CoRuCu16 [C2/m] was studied in PBEsol+DMFT, where its largest lasting moment of a d shell in the paramagnet equals 1.466 μB, its largest instantaneous moment of a d shell equals 1.753 μB and its mass enhancement of the quasiparticles equals 3.447.
LiPtPd2 [P4/mmm] (on the lattice of MgPtPd2) was studied in HSE06, where its density of states within about 0.2 eV of the Fermi level equals 0.659 states/eV per atom, its mean Fermi velocity equals 4.238 10⁵ m/s, its shear modulus (Hill average) equals 37.24 GPa, its Young's modulus (Hill average) equals 99.39 GPa, its elastic constant C11 equals 132.6 GPa and its elastic constant C12 equals 65.79 GPa.